First-principles data

With ωB97X-D3(BJ), we obtain for the ligand-exchange pathway from BBr3 + SiH(CH3)3 to BHBr2 + SiBr(CH3)3 in the gas phase a B-Br distance (reacting bond in the first reactant) of 1.89 Å, a B-Br Mayer bond order (reacting bond in the first reactant) of 1.38, a Hirshfeld charge on the B in the first reactant of 0.09 e, a Si-H distance (reacting bond in the second reactant) of 1.49 Å, a Si-H Mayer bond order (reacting bond in the second reactant) of 0.94 and a Hirshfeld charge on the Si in the second reactant of 0.36 e.